First-principles data

* Pd9Al2Bi (P4/mmm), neutral Pd vacancy (site 1 of 4), 48-atom cell, from the pure elements: r²SCAN formation energy E$_{f}$ 0.7 eV
* Pd$_{5}$AuIn$_{6}$ (P2/m, monoclinic), neutral palladium monovacancy (site 2 of 3), 24-atom simulation cell, with respect to the elemental phases: HSE06 (remark: doubtful: it includes the strain energy of another functional's geometry) formation energy E$_{f}$ 1.3 eV
* Pd2AgSe4 (Fd-3m), neutral Ag-on-Se antisite, 56-atom cell, from the pure elements: optB86b-vdW (remark: doubtful: it includes the strain energy of another functional's geometry) formation energy E$_{f}$ 1.3 eV
* Sc$_{2}$ZrCo$_{3}$ (P$\bar{3}$m1, trigonal), neutral cobalt-on-zirconium antisite defect, 36-atom simulation cell, with respect to the elemental phases: r2SCAN+rVV10 (remark: doubtful: it includes the strain energy of another functional's geometry) formation energy E$_{f}$ 1.8 eV